First-principles data

Ag3Sc(AsO4)2 [C2/m], electrons; r²SCAN with spin–orbit coupling; Seebeck coefficient at 600 K and a carrier concentration of 1e+18 cm⁻³: -464 μV K⁻¹; Seebeck coefficient at 600 K and a carrier concentration of 1e+19 cm⁻³: -270 μV K⁻¹; Seebeck coefficient at 600 K and a carrier concentration of 1e+20 cm⁻³: -104 μV K⁻¹
Bi3O4Cl [C2/c, no. 15], mobile electrons; HSE06 with spin–orbit coupling; Seebeck coefficient at 600 K and a carrier concentration of 1e+18 cm⁻³: -535 μV K⁻¹; Seebeck coefficient at 600 K and a carrier concentration of 1e+19 cm⁻³: -340 μV K⁻¹; Seebeck coefficient at 600 K and a carrier concentration of 1e+20 cm⁻³: -166 μV K⁻¹; Seebeck coefficient at 600 K and a carrier concentration of 1e+21 cm⁻³: -56 μV K⁻¹
ScSeS [P-1, no. 2], positive charge carriers (holes); HSE06 with spin–orbit coupling; Seebeck coefficient at 600 K and a carrier concentration of 1e+18 cm⁻³: 629 μV K⁻¹; Seebeck coefficient at 600 K and a carrier concentration of 1e+19 cm⁻³: 432 μV K⁻¹; Seebeck coefficient at 600 K and a carrier concentration of 1e+20 cm⁻³: 238 μV K⁻¹; Seebeck coefficient at 600 K and a carrier concentration of 1e+21 cm⁻³: 85 μV K⁻¹
double perovskite YSr2SbO6, positive charge carriers (holes); HSE06 with spin–orbit coupling (remark: The holes are so heavy that they may hop rather than move in bands, which the calculation assumes); Seebeck coefficient at 600 K and a carrier concentration of 1e+18 cm⁻³: 859 μV K⁻¹; Seebeck coefficient at 600 K and a carrier concentration of 1e+19 cm⁻³: 660 μV K⁻¹; Seebeck coefficient at 600 K and a carrier concentration of 1e+20 cm⁻³: 462 μV K⁻¹; Seebeck coefficient at 600 K and a carrier concentration of 1e+21 cm⁻³: 266 μV K⁻¹
NbCu3Te3Se [R3m, no. 160], positive charge carriers (holes); r²SCAN with spin–orbit coupling (remark: The undoped crystal's own electrons and holes change the coefficient by 10 μV/K or more up to 10¹⁸ per cm³ at 900 K, and the second set's often at heavier doping and lower temperature too. Those values hang on the gap, and on giving electrons and holes the same relaxation time. r2SCAN usually makes a gap too narrow. HSE06 gives these bands a gap of 1.40 eV); Seebeck coefficient at 600 K and a carrier concentration of 1e+18 cm⁻³: 498 μV K⁻¹; Seebeck coefficient at 600 K and a carrier concentration of 1e+19 cm⁻³: 305 μV K⁻¹; Seebeck coefficient at 600 K and a carrier concentration of 1e+20 cm⁻³: 152 μV K⁻¹; Seebeck coefficient at 600 K and a carrier concentration of 1e+21 cm⁻³: 89 μV K⁻¹
Ga4SrO7 [C2/c, no. 15], mobile electrons; r²SCAN with spin–orbit coupling; Seebeck coefficient at 600 K and a carrier concentration of 1e+18 cm⁻³: -456 μV K⁻¹; Seebeck coefficient at 600 K and a carrier concentration of 1e+19 cm⁻³: -262 μV K⁻¹; Seebeck coefficient at 600 K and a carrier concentration of 1e+20 cm⁻³: -99 μV K⁻¹
strontium hexafluorosilicate (SrSiF6) [R-3m, no. 166], mobile electrons; HSE06 with spin–orbit coupling; Seebeck coefficient at 600 K and a carrier concentration of 1e+18 cm⁻³: -495 μV K⁻¹; Seebeck coefficient at 600 K and a carrier concentration of 1e+19 cm⁻³: -300 μV K⁻¹; Seebeck coefficient at 600 K and a carrier concentration of 1e+20 cm⁻³: -125 μV K⁻¹
TlC6OF5 [P-1, no. 2], positive charge carriers (holes); r²SCAN with spin–orbit coupling (remark: The holes are so heavy that they may hop rather than move in bands, which the calculation assumes); Seebeck coefficient at 600 K and a carrier concentration of 1e+18 cm⁻³: 746 μV K⁻¹; Seebeck coefficient at 600 K and a carrier concentration of 1e+19 cm⁻³: 547 μV K⁻¹; Seebeck coefficient at 600 K and a carrier concentration of 1e+20 cm⁻³: 349 μV K⁻¹; Seebeck coefficient at 600 K and a carrier concentration of 1e+21 cm⁻³: 153 μV K⁻¹